Calculated properties

Compound; Symmetry; System; Functional; Remark; Result
α-beryllium oxide; -; boron-for-oxygen substitution; DFT-HSE06; the host's gap may be too narrow; "trap level Et − Ev (2+/3+) 3.89 eV; trap depth Ec − Et (2+/3+) 5.67 eV; trap level Et − Ev (-/0) 5.38 eV; trap depth Ec − Et (-/0) 4.18 eV; trap level Et − Ev (2-/-) 6.46 eV; trap depth Ec − Et (2-/-) 3.10 eV"
C-doped puckered GeSe monolayer, C on the Se sublattice, free-standing; -; -; r²SCAN+rVV10+SOC; such values missed their lab check; "trap level Et − Ev (0/+) -0.70 eV; trap depth Ec − Et (0/+) 2.27 eV; (+1/0) charge transition level relative to the vacuum level -5.67 eV; trap level Et − Ev (-/0) 0.89 eV; trap depth Ec − Et (-/0) 0.67 eV; (0/-1) charge transition level relative to the vacuum level -4.08 eV"
2H-WSe2; P63/mmc; Cl on Se's site; DFT-HSE06; "not converged with the cell's size; this method missed its lab check"; "trap level Et − Ev (0/+) 1.20 eV; trap depth Ec − Et (0/+) 0.31 eV"
periclase (magnesium oxide); -; lead-for-magnesium substitution, most stable configuration of each charge state; DFT-HSE06; not checked against measurements; "trap level Et − Ev (+/2+) 2.97 eV; ∂(ε(+2/+1) − E_VBM)/∂P 17 meV/GPa; pressure coefficient of the (+2/+1) transition level relative to the conduction band, as depth below the CBM 48 meV/GPa"
anatase titanium dioxide; I4_1/amd, tetragonal; molybdenum interstitial; DD-RSH-CAM; "a lower state may be missing; less sure for a partly filled d or f shell; a charge may not be stable; this method missed its lab check"; "trap level Et − Ev (3+/4+) 3.62 eV; trap depth Ec − Et (3+/4+) 1.04 eV; trap level Et − Ev (2+/3+) 3.69 eV; trap depth Ec − Et (2+/3+) 0.97 eV"
beta-silicon nitride; -; niobium-for-silicon substitution, most stable configuration of each charge state; DD-r²SCAN; not checked against measurements; "trap level Et − Ev (-/0) 4.44 eV; ∂(ε(0/-1) − E_VBM)/∂P 9 meV/GPa; pressure coefficient of the (0/-1) transition level relative to the conduction band, as depth below the CBM 5 meV/GPa"
monoclinic HfO2; P21/c; Bi on Hf's site; G₀W₀@r²SCAN + r²SCAN relaxation energies; "spin-orbit coupling matters here, and is left out; a charge may not be stable; the host's gap may be too narrow; not converged with the cell's size; not checked against measurements"; "trap level Et − Ev (0/+) 2.01 eV; trap level Et − Ev (-/0) 1.85 eV"
Sb-for-Se substitution in a freestanding 1T-phase PtSe2 monolayer; -; -; rev-vdW-DF2; such values missed their lab check; "trap level Et − Ev (0/+) -0.06 eV; trap depth Ec − Et (0/+) 1.37 eV; (+1/0) charge transition level relative to the vacuum level -5.93 eV; trap level Et − Ev (-/0) 0.71 eV; trap depth Ec − Et (-/0) 0.59 eV; (0/-1) charge transition level relative to the vacuum level -5.15 eV"
a vacancy on an inner site of N in free-standing monolayer WSi2N4; -; -; DFT-HSE06; such values missed their lab check; "trap level Et − Ev (0/+) 0.94 eV; trap depth Ec − Et (0/+) 1.69 eV; (+1/0) charge transition level relative to the vacuum level -4.54 eV; trap level Et − Ev (-/0) 1.70 eV; trap depth Ec − Et (-/0) 0.94 eV; (0/-1) charge transition level relative to the vacuum level -3.79 eV"
wurtzite GaN; P63mc; Hg on Ga's site, in its lowest form at each charge; DFT-HSE06; not checked against measurements; "trap level Et − Ev (0/+) 0.22 eV; ∂(ε(+1/0) − E_VBM)/∂P -4 meV/GPa; pressure coefficient of the (+1/0) transition level relative to the conduction band, as depth below the CBM 42 meV/GPa"
α-Al2O3; R-3c; C on Al's site, in its lowest form at each charge; DFT-HSE06; not checked against measurements; "trap level Et − Ev (0/+) 4.74 eV; ∂(ε(+1/0) − E_VBM)/∂P -15 meV/GPa; pressure coefficient of the (+1/0) transition level relative to the conduction band, as depth below the CBM 67 meV/GPa"
monoclinic HZO; P2_1, monoclinic; germanium-for-hafnium substitution, alloy with ordered site occupancies; G₀W₀@r²SCAN + r²SCAN relaxation energies; "the host's gap may be too narrow; the carriers probably lie mostly on the host's atoms; not converged with the cell's size; not checked against measurements"; trap level Et − Ev (2-/0) 4.01 eV
rutile MgF2; P42/mnm; H on F's site; DFT-HSE06; the host's gap may be too narrow; "trap level Et − Ev (0/2+) 4.16 eV; trap depth Ec − Et (0/2+) 5.31 eV"
single Mo impurity in carbon-doped silicon oxide (SiCOH) with 25% CH2 bridging; -; energetically preferred site of each cell, arithmetic mean over cells; DD-PBE0 on r²SCAN geometries; "not checked against measurements; the glass is a bond-switching model; this method may prefer other sites"; trap level Et − Ev (0/+) 5.08 eV
an adatom of N on free-standing monolayer h-BN; -; -; rev-vdW-DF2; such values missed their lab check; "trap level Et − Ev (0/+) -0.46 eV; (+1/0) charge transition level relative to the vacuum level -6.43 eV; trap level Et − Ev (-/0) 1.60 eV; (0/-1) charge transition level relative to the vacuum level -4.37 eV"
m-zirconia; -; complex formed by a chlorine-for-oxygen substitution and a fluorine-for-oxygen substitution, most stable configuration of each charge state; DFT-HSE06; "its two charges lie on unlike sites or axes; not checked against measurements"; "trap level Et − Ev (+/2+) 4.71 eV; ∂(ε(+2/+1) − E_VBM)/∂P 4 meV/GPa; pressure coefficient of the (+2/+1) transition level relative to the conduction band, as depth below the CBM -7 meV/GPa"
amorphous HfSiO4 with one added Co atom; -; energetically preferred site of each cell, arithmetic mean over cells; PBEsol on r²SCAN geometries; "not checked against measurements; a learned potential made the glass"; trap level Et − Ev (+/2+) 1.99 eV
diamond cubic Si; Fd-3m; As on Si's site next to C on Si's site, net spin 0 μB at charge +1 and 1 μB at charge 0; DFT-r2SCAN; "the pair isn't bound at some charges; this method missed its lab check"; "trap level Et − Ev (0/+) 0.30 eV; trap depth Ec − Et (0/+) 0.47 eV"
4H-silicon carbide; -; niobium-for-silicon substitution, Wyckoff 2a site, 4-fold coordinated by C, mean neighbour distance 1.88 Å; r²SCAN with HSE06 band edges; "less sure for a partly filled d or f shell; the host's gap may be too narrow"; "trap level Et − Ev (0/+) 2.26 eV; trap depth Ec − Et (0/+) 0.88 eV; trap level Et − Ev (-/0) 2.89 eV; trap depth Ec − Et (-/0) 0.25 eV"
monoclinic arsenic triselenide; C2/m, monoclinic; oxygen-for-selenium substitution, Wyckoff position 4i, 3-fold coordinated by As, average bond length 2.64 Å; r²SCAN+rVV10 with HSE06 band edges; "a lower state may be missing; this method missed its lab check"; "trap level Et − Ev (2-/0) 0.67 eV; trap depth Ec − Et (2-/0) 0.39 eV"
cubic gallium antimonide; -; magnesium-for-gallium substitution; r²SCAN+rVV10 with HSE06 band edges + a hydrogenic model with r²SCAN's band mass; "an unsure finite-size correction; spin-orbit coupling matters here, and is left out; this method missed its lab check"; "trap level Et − Ev (-/0) 0.02 eV; trap depth Ec − Et (-/0) 0.86 eV"
Mg substituting for Mo in free-standing monolayer 2H-MoS2; -; -; dielectric-dependent range-separated hybrid r²SCAN; such values missed their lab check; "trap level Et − Ev (0/+) 0.47 eV; trap depth Ec − Et (0/+) 2.29 eV; (+1/0) charge transition level relative to the vacuum level -6.19 eV; trap level Et − Ev (-/0) 1.39 eV; trap depth Ec − Et (-/0) 1.36 eV; (0/-1) charge transition level relative to the vacuum level -5.27 eV"
tetragonal GeSi3; P-4m2, tetragonal; phosphorus interstitial, alloy with ordered site occupancies; G₀W₀@r²SCAN + r²SCAN relaxation energies; "a lower state may be missing; a charge may not be stable; not converged with the cell's size; not checked against measurements"; "trap level Et − Ev (0/+) 0.45 eV; trap level Et − Ev (-/0) 0.63 eV"
Ta-for-Zr substitution in a freestanding 1T-phase ZrSe2 monolayer; -; -; dielectric-dependent range-separated hybrid r²SCAN; such values missed their lab check; "trap level Et − Ev (0/+) 1.12 eV; trap depth Ec − Et (0/+) 0.71 eV; (+1/0) charge transition level relative to the vacuum level -5.38 eV; trap level Et − Ev (-/0) 1.47 eV; trap depth Ec − Et (-/0) 0.35 eV; (0/-1) charge transition level relative to the vacuum level -5.03 eV"